Compound  Symmetry  Case  Method  Energy of substitution [eV]
SrYGa4  I-4m2, No. 119  Ba substitutional on Sr (Ba_{Sr}), 1-in-5 replacement  hybrid DFT (HSE06)  0.33